Computed values

When a vacancy of N next to a vacancy of Si in Si2N2O [Cmc21] (charge 0, spin 1/2, about C1 symmetry, nucleus: Si with 1 O at 1.63 Å and 3 N at 1.72 to 1.73 Å, 3.71 Å from the atom with the most spin) is calculated with PBEsol on HSE06 geometries, the net spin on the atom (in its Voronoi cell) is 0.001 electrons. We ran HSE06 on Al on Si's site next to interstitial O in β-Si3N4 [P63/m] (charge +1, spin 1, about C1 symmetry, nucleus: Si with 4 N at 1.71 to 1.78 Å, 1.78 Å from the atom with the most spin) and found that its net spin on the atom (in its Voronoi cell) is -0.001 electrons, its net s spin on the atom (in its PAW sphere) is -0.003 electrons, its net p spin on the atom (in its PAW sphere) is -0.006 electrons and its net d spin on the atom (in its PAW sphere) is 0.004 electrons. We ran r2SCAN on HSE06 geometries on the Cᵢ defect in 4H-SiC (4H polytype, charge -1, spin 1/2, about Cs symmetry, nucleus: C with 1 C at 1.43 Å and 2 Si at 1.78 Å, with the most spin) and found that its net spin on the atom (in its Voronoi cell) is 0.606 electrons. We ran r2SCAN on HSE06 geometries on the (Cᵢ–Ge_Si) defect complex in Si (charge +1, spin 1/2, about Cs symmetry, nucleus: Si with 4 Si at 2.34 to 2.36 Å, 3.28 Å from the atom with the most spin, mean of 2 alike) (remark: sensitive to the k-mesh) and found that its net spin on the atom (in its Voronoi cell) is 0.036 electrons. We ran r2SCAN on HSE06 geometries on the Ir_Si defect in alpha-quartz SiO₂ (charge -3, spin 1, about C1 symmetry, nucleus: Ir with 4 O at 1.91 to 2.18 Å and 1 Si at 2.23 Å, part of the defect and with the most spin) (remark: the ground state is unsure) and found that its net spin on the atom (in its Voronoi cell) is 1.432 electrons. When the Mo_Hf defect in monoclinic HfO₂ (charge 0, spin 1, about C1 symmetry, nucleus: Hf with 7 O at 2.04 to 2.25 Å, 3.41 Å from the atom with the most spin) is calculated with HSE06, the net spin on the atom (in its Voronoi cell) is 0.004 electrons and the net d spin on the atom (in its PAW sphere) is 0.003 electrons. When the (V_C–B_C) defect complex in cubic diamond (C) (charge 0, spin 1/2, about Cs symmetry, nucleus: C with 4 C at 1.50 to 1.56 Å, 1.5 Å from the atom with the most spin, mean of 2 alike) is calculated with r2SCAN on HSE06 geometries (remark: may be spin-contaminated), the net spin on the atom (in its Voronoi cell) is -0.006 electrons.